First-principles data

compound	space group	system	method	lattice constant a [Å]	lattice constant b [Å]	lattice constant c [Å]	density [g/cm³]	mean distance to the nearest neighbour [Å]	shortest distance from Zr to its first shell of neighbours [Å]
ordered Hf0.5Zr0.5Si	P21/m	+1% biaxial strain in the (001) plane	PBE	5.339	3.838	6.905	7.649	2.616	2.733